Simulation summary

Q: What does LAK on r2SCAN geometries give for an In atom (bonded to 7 O at 2.17 to 2.44 Å) in amorphous In-Ga-Zn-O (In:Ga:Zn = 10:1:1) (pristine, quenched model 3) (remark: such values missed their lab check, which had only other elements; a learned potential made the glass)?
A: The QCC C_Q for In-115 is -119 MHz.

Q: What does vdW-DF2 give for AlMe3 adsorbed on bare Cu(110) (coverage 0.93 per nm², intact) (remark: the same calculation in r2SCAN+rVV10 missed its lab check)?
A: The adsorption energy relative to ½ Al2Me6 is -0.26 eV.

Task: estimate the RPBE at r2SCAN's lattice result for a substitutional nitrogen atom (N_Si) in silicon-I (q = +1, point group T_d).
Answer: mean N–Si distance over 4 neighbors of the defect N atom in a 64-site cell with one k-point 2.046 Å

Task: estimate the DD-r2SCAN result for an iron-for-aluminum substitution (Fe_Al) in corundum (aluminum oxide) (lowest-energy structure taken separately for each charge) (remark: not checked against measurements).
Answer: Ω_rel for q = -1 with E_F at the valence-band maximum 6.9 Å^3 and V_rel (q = -1, E_F = CBM) -1.2 Å^3

Q: What does LAK on r2SCAN geometries give for an O atom (bonded to 2 In and 1 Ga; 3.52 Å from the defect) at an O vacancy holding one H (charge -1; as H on metal; the missing O was bonded to 3 In; nearest metals In at 2.0 Å, In at 2.6 Å, In at 2.9 Å, Zn at 3.1 Å and In at 3.6 Å) in low-density amorphous InGaZnO4 (4.75 g/cm³) (remark: such values missed their lab check; a learned potential made the glass; metals trap two of the electrons, and in HSE06 such forms are almost never as stable as charge +1)?
A: The ¹⁷O QCC (C_Q) is -4.02 MHz.

Task: estimate the r2SCAN+rVV10 result for HfCp(NMe2)3 adsorbed on TiN(111), with a full layer of O in the places of the next N (molecular adsorption, coverage 0.68 nm⁻²) (remark: an idealized termination; a bond of the surface opens).
Answer: surface deformation energy 1.49 eV, adsorbate distortion energy 0.75 eV, interaction energy of the strained adsorbate and surface in the distortion/interaction analysis -4.24 eV and change in nonlocal dispersion energy on adsorption -0.74 eV

Q: What does PBEsol ΔSCF on r2SCAN+rVV10 geometries give for a surface Rh atom (bonded to 9 Rh, and to C of the adsorbate; 0.1 Å above the adsorbate-free surface's top heavy atom; one of 2 alike) beside intact adsorbed benzotriazole on uncovered (111) face of rhodium (areal coverage of 1.01 per square nanometer) (remark: its lab check passed, but had no case like this)?
A: The rhodium 3d5/2 electron binding energy below the Fermi level after calibration against a single experimental peak is 306.92 eV and the Rh 3d5/2 BE shift from the substrate signal is -0.30 eV.

Q: What does HSE06 ΔSCF on r2SCAN+rVV10 geometries give for a surface O atom (bonded to H and Si, and to Hf of the adsorbate; level with the adsorbate-free surface's top heavy atom) beside the adsorbed product of the step Hf-O-H* + SiCl4 → Hf-O-SiCl3* + HCl (earlier: HfCl4 binds at O-H and loses Cl as HCl, then H2O replaces the grafted group's Cl with OH, releasing HCl (three times)) on OH-terminated α-cristobalite SiO2(101) bearing 4.9 single Si–OH groups per square nanometer (areal coverage of 0.61 per square nanometer) (remark: its lab check passed, but had no case like this; the product may have lower forms)?
A: The O 1s XPS binding energy referred to the vacuum level of the surface before adsorption and calibrated to a single measured peak is 539.77 eV and the O 1s BE shift from the substrate signal is 1.82 eV.

Q: What does r2SCAN+rVV10 give for a cobalt adatom on molybdenum (110) (remark: functionals disagree on its spin)?
A: The minimum adatom–Mo distance in the ground-state adsorption geometry is 2.39 Å, the h_ad at the global-minimum site (zero at the clean surface's outermost atom) is 1.77 Å, the Bader charge in the most favourable adsorption site is -0.27 e and the absolute value of the Hirshfeld-projected spin moment on the adatom, most stable site is 1.98 μB.

Q: What does r2SCAN-D4//ωB97X-D3(BJ) give for the gas-phase dissociative electron attachment e⁻ + Ti(NEtMe)4 → Ti(NEtMe)3⁻ + NEtMe (remark: not checked against measurements)?
A: The thermodynamic threshold energy at 0 K is 3.15 eV.

Task: estimate the r2SCAN+rVV10 result for one H2 molecule in organosilicate glass (SiCOH) with two methyl groups to three Si (modelled as Si27C18O45H54) (at one cell's bottleneck, in a ring of 13 Si and 13 O atoms, centred 1.39 Å from the nearest atom of the undisturbed glass, closest contact H to H 2.20 Å, at the transition state) (remark: the glass is a bond-switching model).
Answer: q_Bader(molecule) 0.00 e, intramolecular bond length 0.743 Å, Δr_max of the host atoms 1.44 Å and glass deformation energy E_def 0.15 eV

Q: What does transition-state theory on HSE06-D3(BJ)//r2SCAN+rVV10 give for the reaction HfCl4 → HfCl3* + Cl* at a full inhibitor layer of trimethoxy(propyl)silane (bound by Si(nPr)(OMe)3 + H* → SiC5H13O2* + CH4O; 2.5 per nm²) on a-HfO2 with a surface OH coverage of 6.7 per nm² (1.19 nm² periodic slab, gas held at 10 Pa) (remark: not checked against measurements; from a constrained structure, not a true saddle; one patch of a glass that a learned potential made; the top may be a constrained point on the way into the layer; with estimated vibrations)?
A: The Arrhenius activation energy at 250 °C, relative to the adsorbed state is 0.60 eV, the log10(k/s⁻¹) from the adsorbed state at 250 °C is 7.7 and the log10(r_fwd / s⁻¹) per site at 250 °C, reverse reaction neglected is 3.8.

Q: What does HSE06 on r2SCAN+rVV10 geometries give for layer-ordered wurtzite AlN with Sc on 41.7% of cation sites, filling one basal plane after the next adjacent one (zero stress, Al28Sc20N48 supercell, homogeneous polarization switching via the layered hexagonal phase)?
A: The theoretical band gap (at the transition state) is 3.69 eV.

Q: What does r2SCAN+rVV10 give for one H2 molecule in amorphous Si2N2O (at one cell's lowest site, centred 2.7 Å from the nearest atom of the undisturbed glass, closest contact H to N 2.36 Å) (remark: not checked against measurements; a learned potential made the glass)?
A: The E(host + dissolved gas) − E(host) − E(free gas) is -0.07 eV and the zero-point energy (ZPE) contribution to the energy of solution is 0.10 eV.

Task: estimate the optB88-vdW//rev-vdW-DF2 result for COH adsorbed on Pt(111) (remark: the same calculation in rev-vdW-DF2 missed its lab check).
Answer: formation energy w.r.t. CH4(g) + H2O(g) + H2(g) 0.90 eV

Task: estimate the ωB97M-V/SMD//B3LYP-D4 with no outer waters result for [Cd(OH)3(H2O)]- in aqueous media (distorted tetrahedral, singlet).
Answer: smallest Wiberg bond order among the Cd–OH bonds 0.22, maximum cadmium–hydroxide bond order (Wiberg) 0.23 and Cd–O(H2O) WBI 0.06